Calculated properties

With r2SCAN meta-GGA, we obtain for a vacancy on an O site in a stack of m-HfO2(010) with Mo(110) electrodes on both sides (d = 2.2 Å from the electrode's outermost plane, interface 2, 2 Hf + 1 Mo coordination, 9.4×10¹³ cm^-2) (remark: one site in one model) a number of Bader electrons that the electrode gains from the defect of 0.73 and a shortest distance across the vacancy, Hf-Mo of 2.85 Å.

With LAK, we obtain for interstitial B in a stack of orthorhombic Hf0.5Zr0.5O2 between TiN(111) electrodes with 5.6 more O per nm² (1.6 Å from the outermost atomic plane of the electrode at interface 1, 6.3×10¹³ cm⁻²) (remark: one site in one model; the defect moves or rebonds away from this site) a number of Bader electrons that the electrode gains from the defect of -0.28 and a Bader charge of the B atom of -1.15 e.

Calculations on Al_Zr in a stack of (010)-oriented m-ZrO2 between (001)-oriented TiN electrodes (d = 2.4 Å from the electrode's outermost plane, interface 1, 1 N + 6 O coordination, 9.2×10¹³ cm^-2) with HSE06 hybrid DFT (remark: one site in one model) yield a number of Bader electrons that the electrode gains from the defect of -0.32 and a Bader charge of the Al atom of 2.59 e.

With LAK, we obtain for Al on Hf's site in a stack of amorphous HfO2 between Ti3AlC(001) electrodes (2.9 Å from the electrode's outer plane at interface 1, at a site bonded to 1 Al + 5 O, 7.2×10¹³ per cm²) (remark: one site in one model) a number of Bader electrons that the electrode gains from the defect of -0.73 and a Bader charge of the Al atom of 2.58 e.

Calculations on O vacancy (V_O) in an MIM stack of amorphous Al2O3 with TiN(001) electrodes, 5.2 more O atoms/nm² (d = 1.9 Å from the electrode's outermost plane, interface 1, 2 Al + 1 Ti coordination, 8.6×10¹³ cm^-2) with GGA-PBEsol (remark: one site in one model) yield a number of Bader electrons that the electrode gains from the defect of 0.69.

With r2SCAN meta-GGA, we obtain for interstitial hydrogen in a monoclinic HfO2(001) stack between TaN(001) electrodes (in m-HfO2, 8.6 Å from the electrode surface plane at interface 1, areal density 7.5×10¹³ cm⁻²) (remark: one site in one model; another charge is nearly as low) a number of Bader electrons that the electrode gains from the defect of 0.04, a Bader charge of the H atom of -0.59 e and a length of the H atom's shortest bond, to Hf of 2.04 Å.

Calculations on interstitial O in a stack of monoclinic HfO2(010) between W(110) electrodes with 5.6 more O per nm² (1.5 Å from the outermost atomic plane of the electrode at interface 1, 9.4×10¹³ cm⁻²) with r2SCAN meta-GGA (remark: one site in one model) yield a number of Bader electrons that the electrode gains from the defect of -1.01, a length of the O atom's shortest bond, to Hf of 2 Å and a Bader charge of the O atom of -1.22 e.

Calculations on an extra H atom at an interstitial site in a stack of amorphous HfO2 between TiN(001) electrodes (1.6 Å from the outermost atomic plane of the electrode at interface 1, 8.6×10¹³ cm⁻²) with GGA-PBEsol (remark: one site in one model) yield a number of Bader electrons that the electrode gains from the defect of -0.35 and a Bader charge of the H atom of -0.54 e.